DFT results

## S1 Se1 Te2 W2 (P3m1, no. 156)
rev-vdW-DF2 results
mean electron mass: 0.56 m_e

## Al6 C5 (C2/m, no. 12), on the lattice of Hf6C5
PBEsol+SOC results
computed band gap: 0.0 eV